Simulation summary

r²SCAN gives Mg2Cr2Nb2O9 (space group C2) a net magnetic moment μ of 0.53 μB per atom.
GGA-PBE gives a sheet of NiO a net magnetic moment μ of 0.59 μB per atom.
GGA-PBEsol gives TaTi2Co8Ni (space group Pmm2) a net magnetic moment μ of 0.51 μB per atom.
r²SCAN predicts that SbFeO3 (space group R3m) has a net magnetic moment μ of 0.00 μB per atom.